ZrCr6Ge6 (P6/mmm), neutral Ge vacancy (site 1 of 3), 39-atom cell
functional: r2SCAN
average outward relaxation of the first-neighbor shell around the defect: -0.045 Å
largest displacement of a host atom: 0.111 Å